DFT results

Q: What does r2SCAN give for the (001) surface of Cu3V2O9(O2) (C2/m) (ending in half a plane of O over O, 3 Cu, O, O, 2 O, V and O)?
A: The work function is 6.31 eV.

Q: What does r2SCAN give for HfNiCuIn(110) (F-43m) (HfNiCuIn-terminated, with HfNiCuIn beneath)?
A: The work function is 4.27 eV.

Task: estimate the r2SCAN result for B2 RhBe(111) (terminated by a half-occupied layer of Rh, with Be beneath).
Answer: work function 4.41 eV

Task: estimate the r2SCAN result for red ZnP<sub>2</sub>(103) (P-terminated, with Zn beneath).
Answer: work function 5.10 eV

Q: What does r2SCAN give for Y<sub>4</sub>Ni<sub>3</sub>Cu(011) (Pmm2) (Y-terminated, with Y, Ni and Ni beneath)?
A: The work function is 2.92 eV.

Task: estimate the r2SCAN result for ErPtIn(11-21) (P-62m) (terminated by Pt<sub>0.5</sub>In (out of PtIn), with Er beneath).
Answer: work function 4.03 eV

Task: estimate the r2SCAN result for Ce<sub>5</sub>AgSn<sub>3</sub>(10-11) (P6<sub>3</sub>/mcm) (Ce-terminated, with Ag beneath).
Answer: work function 2.86 eV

Task: estimate the r2SCAN result for the (010) surface of HfZrCuSi4 (Cmcm) (ending in Si over Hf).
Answer: work function 4.20 eV

Q: What does r2SCAN give for LaZnSn(10-10) (P6<sub>3</sub>/mmc) (terminated by 0.5 La (out of 2 La), with Zn (out of ZnSn), Sn (out of ZnSn), 1.5 La (out of 2 La) and ZnSn beneath)?
A: The work function is 2.69 eV.

Task: estimate the r2SCAN result for AuCu3-type LaSn<sub>3</sub>(100) (terminated by a half-occupied layer of Sn, with LaSn beneath).
Answer: work function 4.38 eV

Q: What does r2SCAN give for Cu<sub>4</sub>SiP<sub>8</sub>(110) (I4<sub>1</sub>/a) (Cu-terminated, with P, Cu and P beneath)?
A: The work function is 5.45 eV.

Task: estimate the r2SCAN result for the (10-10) surface of MoP (P-6m2) (ending in Mo over P).
Answer: work function 4.26 eV

Q: What does r2SCAN give for cubic Laves phase YCo<sub>2</sub>(110) (Fd-3m) (terminated by a half-occupied layer of Co, with YCo beneath)?
A: The work function is 3.53 eV.

Task: estimate the r2SCAN result for the (101) surface of Ba4Mo3O10 (I4/mmm) (ending in Ba over O, Ba and O).
Answer: work function 1.57 eV

Task: estimate the r2SCAN result for MoAl<sub>5</sub>(11-20) (P6<sub>3</sub>22) (terminated by 3 Al, with Mo<sub>2</sub>Al<sub>4</sub> beneath).
Answer: work function 4.24 eV

Task: estimate the r2SCAN result for ZrCo<sub>4</sub>Zn(100) (F-43m) (terminated by 2 Co, with Zr beneath).
Answer: work function 4.30 eV

Task: estimate the r2SCAN result for Ca<sub>2</sub>NiO<sub>4</sub>(001) (I4/mmm) (O-terminated, with Ca beneath).
Answer: work function 4.56 eV

Q: What does r2SCAN+rVV10 give for the (10-11) surface of Sb3Se4 (R-3m) (ending in Se over Sb, Se and Sb)?
A: The work function is 4.45 eV.

Q: What does r2SCAN give for Ag<sub>2</sub>NiRhF<sub>8</sub>(010) (P2/m) (terminated by a half-occupied layer of NiF<sub>2</sub>, with Ag beneath)?
A: The work function is 6.51 eV.

Q: What does r2SCAN+rVV10 give for Cu<sub>2</sub>CdGeTeSe<sub>3</sub>(20-1) (Cm) (CdSe<sub>2</sub>-terminated, with Ge beneath)?
A: The work function is 5.34 eV.

Q: What does r2SCAN give for RuIrO<sub>4</sub>(101) (I4<sub>1</sub>md) (Ru-terminated, with O and IrO<sub>2</sub> beneath)?
A: The work function is 4.12 eV.

Task: estimate the r2SCAN result for La<sub>6</sub>SbO<sub>12</sub>(21-31) (R-3) (O-terminated, with O and 2 O beneath).
Answer: work function 5.26 eV

Task: estimate the r2SCAN result for the (110) surface of TbCu4Au (F-43m) (ending in half a plane of Cu over TbCu2Au).
Answer: work function 4.16 eV

Q: What does r2SCAN give for Heusler Ru<sub>2</sub>VGa(111) (terminated by a half-occupied layer of Ru, with V beneath)?
A: The work function is 4.18 eV.

Task: estimate the r2SCAN result for Pt<sub>2</sub>Si(11-21) (P-62m) (terminated by 2 Si, with 2 Pt beneath).
Answer: work function 5.30 eV
Experiment gives Pt2Si (I4/mmm) a work function of 5.6 eV (approximate mid-value of reported values).

Q: What does r2SCAN give for Cu<sub>7</sub>Ag(001) (Pmmm) (Cu-terminated, with Cu, Cu, Cu, Cu, Cu and Cu beneath)?
A: The work function is 4.41 eV.

Q: What does r2SCAN give for V<sub>7</sub>Al<sub>45</sub>(100) (C2/m) (terminated by 2 Al, with Al beneath)?
A: The work function is 4.53 eV.

Q: What does r2SCAN give for ScAlGe(001) (Cmcm) (ScGe-terminated, with Al beneath)?
A: The work function is 4.09 eV.

Q: What does r2SCAN give for CoNi<sub>3</sub>Si<sub>4</sub>(011) (Pm) (terminated by 2 Si, with 2 Ni beneath)?
A: The work function is 4.64 eV.

Q: What does r2SCAN give for the (11-20) surface of Zr6MnTe2 (P-62m) (ending in Zr over 2 Zr)?
A: The work function is 3.23 eV.

Q: What does r2SCAN+rVV10 give for the (20-1) surface of La4B2CI5 (C2/m) (ending in I (out of La2I) over LaI, I, La, C, C, La, I, I, LaI, La2I and I)?
A: The work function is 3.75 eV.

Task: estimate the r2SCAN result for Ca<sub>2</sub>Ni<sub>7</sub>(0001) (R-3m) (terminated by a half-occupied layer of Ni, with Ca beneath).
Answer: work function 2.74 eV